trigonal ordered In0.25Ga0.75Se (P3m1, No. 156) was studied in PBE+rVV10L, where its hole eff. mass (directional harmonic avg.) equals 0.158 m_e.